First-principles data

Crystal & Symmetry & System & Functional & Remark & Isotropic component of the ¹⁸³W hyperfine interaction [MHz] \\
\hline
wurtzite GaN & P63mc & W on Ga's site, charge +2, spin 1/2, about Cs symmetry, nucleus: W with 4 N at 1.91 to 1.94 Å, part of the defect and with the most spin & PBEsol on HSE06 geometries & transition-metal guests' couplings missed their lab check; much of the isotropic part may be the PAW potential's error; the PAW potential made test molecules' isotropic parts too large; the orbital term is left out, and may be large; the isotropic part lacks core polarization & -78.2 \\